Computed values

rev-vdW-DF2 predicts that the fragmentation of surface-bound Mo(NH₂)(CO)₅ into surface-bound Mo(NH₂)(CO)₄ and CO on the (001) face of beta-Mo₂N terminated by molybdenum and nitrogen (remark: this method puts whole depositions too far uphill; a ligand is bound by another atom than usual) has a reaction energy for separately adsorbed reactants and products of -1.89 eV.
PBEsol ΔSCF on HSE06 geometries predicts that an O atom (bonded to 2 Si at 1.68 to 1.69 Å and 1 Hf at 2.72 Å; 4.3 Å from the defect's centre; 0.4 Å into the amorphous HfO2 from the interface) at a Si dangling bond (backed by three Si) with N in place of the Si (charge 0; 1.0 Å into the Si from the interface) in a stack of HfO2 on Si(001) (remark: atoms' shifts narrowly missed their lab check; one small model of the interface) has an O 1s chemical shift from the average binding energy in the bulk-like region of the amorphous HfO₂ in the absence of the defect of 1.21 eV, an O 1s core-level shift in the initial-state approximation, relative to the average for atoms inside the amorphous HfO₂ in the absence of the defect of 1.18 eV and an O 1s final-state shift, referenced to the mean peak position in the interior of the pristine amorphous HfO₂ of 0.03 eV.
RPBE ΔSCF on r2SCAN+rVV10 geometries gives a surface Ta atom (bonded to 10 Ta, and to Cl of the adsorbate; 0.1 Å above the adsorbate-free surface's top heavy atom; one of 5 alike) beside reacted TaCl5 (split into Cl3Ta (on Ta) and 2 × Cl (on Ta)) on bare Ta(110) (coverage 0.81 per nm²) (remark: its lab check passed, but had no case like this; other products may be lower) a Ta 4f7/2 core-level binding energy relative to E_F (calibrated against one experimental peak) of 22.05 eV and a ΔE_B(Ta 4f7/2) relative to the substrate line of 0.49 eV.
r2SCAN on HSE06 geometries gives a complex of Al at the La position and Ge at the La position in A-type lanthanum sesquioxide (charge 0, spin 1/2, about C1 symmetry, nucleus: O with 1 Ge at 1.80 Å and 3 La at 2.55 to 2.71 Å, 1.8 Å from the atom with the most spin, mean of 2 alike) (remark: this charge is never the stable one) a ¹⁷O NQCC of -5.06 MHz and a Voronoi spin population of the atom of 0.101 electrons.
r2SCAN gives an O atom (bonded to 1 In and 2 Ga; 3.47 Å from the defect) at interstitial H (charge -1; as H on metal; nearest metals Ga at 1.7 Å, In at 1.9 Å, Ga at 3.1 Å, Ga at 3.2 Å and In at 3.2 Å) in amorphous In-Ga mixed oxide with a molar In-to-Ga ratio of 1:2 (remark: such values missed their lab check; a learned potential made the glass; usually not the lowest form at this charge; includes a lasting rearrangement of the glass) a ¹⁷O quadrupolar coupling constant C_Q of 3.57 MHz and an EFG asymmetry parameter η of 0.28.
PBEsol on r2SCAN geometries gives vacancy-assisted K migration in cubic iridium [Fm3̄m, #225] (on the Ir sublattice, in a pair with one Ir vacancy) (remark: the same calculation in r2SCAN missed its lab check on differences between solutes) a Q with thermal equilibrium vacancies of 3.82 eV and an extrinsic diffusion activation energy (fixed vacancy concentration) of 1.98 eV.
PBEsol predicts that rhombohedral germanium(II) telluride [R3m, #160] (polar rhombohedral structure, shear on the (011̄1̄) plane along [101̄1], other stress components relaxed) (remark: past the peak, where the crystal may have given way) has a τ_true(γ = 1.92%) of -0.23 GPa.
G₀W₀@r2SCAN + r2SCAN relaxation energies predicts that N in an interstitial position in cubic indium aluminum phosphide InAl₃P₄ [P4̄3m, #215] (ordered alloy) (remark: a lower state may be missing; the host's gap may be too narrow; not converged with the cell's size; not checked against measurements) has a (+/0) level relative to the valence band maximum of 0.89 eV and a (0/-) level relative to the valence band maximum of 1.48 eV.
r2SCAN ΔSCF predicts that a complex of C at the B position and O at the N position in h-boron nitride [P6₃/mmc, #194] (at the measured lattice, charge 0, atom: O with 2 B at 1.39 Å, part of the defect) (remark: such values missed their lab check) has an O 1s core-level shift with respect to O_N in the +1 charge state of -4.18 eV, an initial-state term of ΔE_B(O 1s) (reference: O on the N site, defect charge +1) of -4.05 eV and a final-state contribution to the O 1s core-level shift relative to O on the N site in charge state +1 of -0.13 eV.
r2SCAN gives vacancy-assisted Ti migration in cubic wolfram [Pm3̄n, #223] (on the W sublattice, in a pair with one W vacancy) a QTAIM charge of Ti in the ground-state configuration of 1.36 e, a magnetic moment of Ti in the lowest-energy state of 0 μ_B, a relaxation volume in the lowest-energy state of -6.0 Å3 and a shortest Ti-W distance in the lowest-energy state of 2.68 Å.
RPBE//rev-vdW-DF2 gives CoH(PF₃)₄* dissociation into Co(PF₃)₄* and H* on Si-terminated CoSi₂(111) with 4.7 preadsorbed I atoms per nm² (supercell area of 1.49 nm²) a transition-state energy referenced to the vapor-phase reactant of 2.13 eV and a ΔΔE_TS (covered − clean, each vs. gas phase) of 0.53 eV.
HISS gives Ca on Hf's site next to interstitial H in monoclinic HfO2 [P21/c] (net spin 0 μB at charge +1 and 1 μB at charge 0, in a metastable form at charge 0) (remark: one charge is never the lowest (negative U); this method missed its lab check) a (+/0) level relative to the valence band maximum of 1.69 eV and a (+/0) level's depth below the conduction band minimum of 4.89 eV.
LC-ωPBE-D3(BJ)/SMD//B3LYP-D4 gives the aqueous cleavage of the Si-Si bond of Si(SiH3)2F-SiH3 (a cluster model of silicon) by HF2⁻ with NH4⁺ (3 further explicit waters, etchant at 1 mol/L, its parts already together, associative path) (remark: this method missed its lab check; the change with temperature is unreliable) a per-bond log10 TST rate (rate in s⁻¹) for 1 M preassociated etchant at T = 80 °C of -3.9.
r2SCAN+rVV10 gives the reaction Si-O-H* + LaCp3 → Si-O-La(C5H5)2* + CpH (next cycle's ligand exchange; following O-H* + SiCl4 → O-SiCl3* + HCl and then O-SiCl3* + H2O → O-SiCl2(OH)* + HCl and then O-SiCl2(OH)* + H2O → O-SiCl(OH)2* + HCl and then O-SiCl(OH)2* + H2O → O-Si(OH)3* + HCl; the grafted Si is bonded to one O of the surface) on α-cristobalite SiO₂(101) with a single-silanol density of 4.9 nm⁻² (cell area 1.63 nm²) a TS bond length of the new H-C bond of 1.32 Å, a TS bond length of the new La-O bond of 2.36 Å, a TS bond length of the scissile O-H bond of 1.33 Å, a La-C distance at the transition state (a bond that the reaction breaks, shortest of 5) of 2.97 Å, a La-C distance at the transition state (a bond that the reaction breaks, longest of 5) of 3.06 Å and a lower bound on the imaginary frequency of the transition state of 965 cm⁻¹.
RPBE on rescaled r2SCAN geometries predicts that a freestanding (110) thin film (t = 0.95 nm) of cubic ScAl intermetallic [Pm3̄m, #221] (thickness of 4 atomic planes) (remark: not checked against measurements) has a formation energy per atom relative to the parent bulk crystal at 0 K of 0.294 eV/atom and an excess energy per unit nominal surface area at 0 K of 1.15 J m⁻².
r2SCAN on r2SCAN+rVV10 geometries gives an N atom (bonded to C and Mo; accepting an H bond from O; one of 2 alike) of intact adsorbed Mo(NtBu)2(NMe2)2 on Al₂O₃ (amorphous, 7.2 surface OH per nm²) (θ = 0.45 nm⁻²) (remark: one small patch, and a learned potential made the glass; the surface is metastable, as it has a lower form; at best metastable, as a reacted form is lower; a bond of the surface opens) an atoms-in-molecules (AIM) charge on N in the ground state of -1.12 e, a Q_Bader of N (final state, incl. core-hole charge) of -1.07 e, a Bader electrons gained by the adsorbate upon core-hole creation (overestimates the charge transfer) of 0.10 and a range of initial-state N 1s core-level shifts among like atoms (max − min) of 0.11 eV.
r2SCAN gives C on As's site at the B core of the 90° Shockley partial in BAs [F-43m] (Burgers vector 1/6⟨112⟩, line along ⟨110⟩, glide plane (111), core structure: glide set, with the double-period reconstruction, one defect per 13.5 Å of line) a nearest-neighbour distance of C in the bulk, charge state -1 of 1.72 Å and a Löwdin partial charge of C in the bulk for the -1 charge state of -0.32 e.
HSE06 predicts that Cu at the Mg position in tetragonal magnesium zinc selenide MgZnSe₂ [P4̄m2, #115] (ordered alloy) has a Cu–Se nearest-neighbour bond length for charge +1 of 2.41 Å, a Cu dopant offset from the lattice site at q = +1 of 0.01 Å, a Cu–Se nearest-neighbour bond length for charge 0 of 2.41 Å, a Cu dopant offset from the lattice site at q = 0 of 0.01 Å, a Cu–Se nearest-neighbour bond length for charge -1 of 2.44 Å and a Cu dopant offset from the lattice site at q = -1 of 0.01 Å.
r2SCAN+rVV10//rev-vdW-DF2 gives the reaction CH3OH* + Cl* → CH3O* + HCl* on Mo(321) precovered with 7.2 Cl per nm² (1.11 nm² cell) (remark: the same calculation in rev-vdW-DF2 missed its lab check on clean surfaces' barriers; the barrier may be too high, as the path starts above the reactants' lowest state) an activation barrier from reactants adsorbed at infinite separation of 1.18 eV and a reverse reaction barrier with respect to separately adsorbed products of 0.23 eV.
PBEsol gives the band of the rock of CH3 bonded to N (mixed with the antisymmetric N-C stretch of CH3 bonded to N; the 3rd highest in wavenumber of 3 such; 6 modes per cell) at the reacting site after the step Si-H* + Hf(NMe2)4 → Si-Hf(NMe2)3* + HNMe2 on 4H-SiC(0001), with one H on each top Si atom (1.0 nm² cell) (remark: not checked against measurements; the product may have lower forms) an IR intensity per cell with the field normal to the surface of 0.3 km/mol.
HSE06 gives a Ga vacancy near the interface of pseudomorphic Al0.5Ga0.5N on GaN(0001) (1.6 Å into the Al0.5Ga0.5N from interface 1, the Ga face, (0001), of GaN against Al0.5Ga0.5N, at a site bonded to 4 N) (remark: one site in one model; the defect moves or rebonds away from this site; this method missed its lab check) an E(+3/0) − E_V, with E_V of GaN of 0.73 eV, an E_c − E(+3/0), GaN of 2.49 eV, an E(+3/0) − E_V, with E_V of Al₀.₅Ga₀.₅N of 1.05 eV and an E_c − E(+3/0), Al₀.₅Ga₀.₅N of 3.10 eV.
HSE06 ΔSCF on r2SCAN+rVV10 geometries gives a C atom (in CH2O2; bonded to H and 2 O, and to Si of the surface) of reacted HCOOH (inserted into a surface Si-Si bond) on Si(100)-(2×1), with one NH2 and one H on each dimer, and every NH2 on the same side of the row (coverage 0.85 per nm²) (remark: not checked against measurements; other products may be lower) an E_B(C 1s) − E_B(C 1s of gaseous HCOOH, site bonded to H and 2 O) of -4.50 eV.
HISS gives Cl on O's site in amorphous Ga-Zn oxide (Ga:Zn = 1:1) (at an O site originally bonded to Ga at 1.84 Å, Ga at 1.86 Å, Zn at 1.94 Å) (remark: a learned potential made the glass; not checked against measurements; one site in one model; includes a lasting rearrangement of the glass) a V_O filling energy per ½Cl₂ (charge 0 vacant, +1 occupied, ε_F at the CBM, negative if energy is released) of -0.80 eV.
rev-vdW-DF2 on r2SCAN+rVV10 geometries gives the reaction Ge-Se + HBr → Ge-Br + H-Se of one molecule with one Ge-Se bond in GeSe₂ (amorphous) (at one 2.51 Å bond picked as typical, with the attacked Ge bonded to 3 Se and 1 Ge, and the leaving Se to 3 Ge at angles of 105° and 111° to the bond) (remark: the same calculation in r2SCAN+rVV10 missed its lab check on reaction energies; a learned potential made the glass) an energy change on reaction, starting from the free gas and the gas-free glass (negative when favoured) of -0.07 eV.
r2SCAN predicts that a Zn atom (bonded to 4 O; 3.56 Å from the defect) at an O vacancy (charge 0; the missing O was bonded to 3 In and 2 Zn; nearest metals Zn at 1.6 Å, In at 1.9 Å, In at 2.4 Å, Zn at 2.4 Å and In at 2.7 Å) in amorphous In-Zn mixed oxide with a molar In-to-Zn ratio of 1:2 (remark: not checked against measurements; a learned potential made the glass; includes a lasting rearrangement of the glass; with the core hole its sign may differ) has an initial-state chemical shift of the Zn 1s binding energy from its mean in the defect-free film of 0.06 eV and an initial-state ΔBE(Zn 1s) vs. the same atom without the defect of 0.00 eV.
PBEsol gives cobalt substituted on a Si site at the CSL interface between C54-type TiSi₂(001) and Ti-terminated TiN(111) (one solute atom per 1.38 nm², matched at 7:19 surface cells, rotated by 4.2°, TiN strained by -3.1% and -3.6%, with a the shortest axis and c the longest) (remark: the same calculation in r2SCAN missed its lab check; an idealized interface, with no sites tried inside the TiN; may depend strongly on the coverage; the host has moments that may be an artifact; the interface was relaxed in a higher electronic state; the conductor would break within itself first) a Rice-Wang embrittlement energy per solute atom, signed negative for embrittlers and positive for cohesion enhancers, solute ending up on the TiSi₂ fracture surface of -0.26 eV.
binary-encounter-Bethe (BEB) theory on G0W0 levels//ωB97X-D3(BJ) predicts that gaseous YCl3(OH2) (name: aquatrichloroyttrium) (remark: not checked against measurements) has a k_ion (Maxwellian electrons, k_BT = 2 eV) of 4e-16 m³/s, a k_ion (Maxwellian electrons, k_BT = 3 eV) of 3.7e-15 m³/s, a k_ion (Maxwellian electrons, k_BT = 5 eV) of 2.5e-14 m³/s and a k_ion (Maxwellian electrons, k_BT = 10 eV) of 1.3e-13 m³/s.
HSE06 on r2SCAN geometries predicts that Mg substituting for Al at the Sb core of a 30° Shockley partial in cubic aluminium antimonide [F4̄3m, #216] (Burgers vector 1/6⟨112⟩, line along ⟨110⟩, glide plane (111), core structure: glide set, with its core atoms paired along the line, one defect per 17.5 Å of line) (remark: the same calculation in r2SCAN missed its lab check in Si; includes the potential of a charged line, which depends on the cell) has an E_b to the dislocation (q = -1, E_b > 0 attractive) of 0.47 eV.
HSE06 predicts that vanadium (V, which isn't a vacancy) on Zr's site in monoclinic ZrO2 [P21/c] (charge -2, spin 3/2, about C1 symmetry, nucleus: O with 3 Zr at 2.11 to 2.21 Å and 1 V at 2.21 Å, 2.21 Å from the atom with the most spin) has a smallest-magnitude principal value of the ¹⁷O hyperfine tensor of 1.18 MHz, an intermediate-magnitude principal value of the ¹⁷O hyperfine tensor of 1.54 MHz, an oxygen-17 hyperfine interaction tensor eigenvalue farthest from zero of 2.24 MHz and a core spin-polarisation contribution to A_iso(¹⁷O) of 0.14 MHz.
r2SCAN predicts that an In atom (bonded to 4 O and 1 H; to 6 O without the defect; 1.91 Å from the defect) at interstitial H (charge -1; as H on metal; nearest metals Ga at 1.8 Å, In at 1.9 Å, Ga at 3.1 Å, Ga at 3.3 Å and Ga at 3.3 Å) in In-Ga-Zn oxide (amorphous, 1:3:2 metal atomic ratio) (remark: such values missed their lab check, which had only other elements; a learned potential made the glass; usually not the lowest form at this charge; includes a lasting rearrangement of the glass) has a nuclear quadrupole interaction constant C_Q(¹¹⁵In) of -273 MHz and an EFG asymmetry parameter η of 0.15.
PBEsol on r2SCAN+rVV10 geometries gives a short-circuited Ni(110)/Hf₀.₅Zr₀.₅O₂(001)/Ni(110) capacitor with a polar Pca2_1 film (film thickness 8 cation planes, chemically ordered alloy, face-centered cubic nickel strained in-plane to match the film, atomically sharp interfaces, single-domain state, P measured from cubic fluorite) (remark: the same calculation in r2SCAN+rVV10 missed its lab check; includes any change in the interface's bonding) a ferroelectric modulation of the electron barrier height (polarisation away from minus towards the electrode) of -0.88 eV.
LAK on r2SCAN geometries gives MgZnO₂:Nb (Pmc2₁, No. 26) with Nb substituting for 3.12% of the Mg (6.6×10²⁰ cm⁻³) (ordered alloy supercell, periodic charge-neutral doping, pristine r2SCAN lattice constants, SOC not included) (remark: the same calculation in HSE06 missed its lab check) an optical band gap widening of the undoped host with the same number of electrons in the rigid-band model of 0.746 eV, an optical effective mass m*_opt from rigidly filling the undoped host's conduction band with as many electrons of 0.441 m0 and an unscreened plasma energy E_p for an equal density of conduction electrons in the frozen band structure of the undoped crystal of 1.44 eV.